MgO (space group Fm-3m), Pd on Mg's site, charge 0, spin 1, about Oh symmetry by DD-PBE0 on HSE06 geometries → N↑ − N↓ summed over all Mg atoms 0.01 electrons, N↑ − N↓ summed over all O atoms 0.59 electrons, N↑ − N↓ summed over all Pd atoms 1.41 electrons
quartz (silicon dioxide) (space group P3$_2$21, no. 154), sulfur-on-oxygen substitution next to a magnesium-on-silicon substitution, spin-1/2 center with charge +1 and roughly C1 symmetry by r2SCAN on HSE06 geometries (remark: this charge is never the stable one) → N↑ − N↓ summed over all Mg atoms 0.00 electrons, N↑ − N↓ summed over all O atoms 0.34 electrons, N↑ − N↓ summed over all S atoms 0.65 electrons, N↑ − N↓ summed over all Si atoms 0.01 electrons